Computed values

Q: What does HSE06 give for a neutral interstitial B atom in MoCuAl$_{10}$ (P-1) (supercell size: 36 atoms, reference: pure elements) (remark: doubtful: it includes the strain energy of another functional's geometry)?
A: The energy of formation is 1.10 eV.